DFT results

Formula  Symmetry  Case  Theory  Calculated highest occupied to lowest unoccupied eigenvalue gap [eV]
SiSn  Pmm2  C substituting for Sn (site 4 of 6), 8.33% C  r2SCAN  0.000